Simulation summary

Compound  Symmetry  System  Theory  Remark  Result
CaCuZn  P4/nmm, no. 129  -  MACE-MPA-0 (machine-learned potential)  -  volume per atom 21.1 A^3/atom
AsSn₂Te  R3̄m, no. 166  -  DFT (LDA)  doubtful  average band velocity magnitude at EF 7.315 10⁵ m/s
HfO₄V  I4₁md, no. 109  -  DFT-r2SCAN  -  D(E) averaged from about 0.4 eV below to about 0.4 eV above EF 0.244 states/eV per atom; spin polarization near the Fermi level 99.95 %; maximum phonon frequency at Γ (simulation cell) 809.3 cm⁻¹; max. atomic spin moment ms 0.900 Bohr magnetons
Hg₂Mg₂Se₃Te  P4̄m2, no. 115  +1.6% (100) biaxial strain, out-of-plane dimension fixed  DFT-HSE06  -  average nearest-neighbor distance 2.671 Å; distance from mercury to the closest atom in its first coordination shell 2.713 Å; distance from mercury to the furthest atom in its first coordination sphere 2.829 Å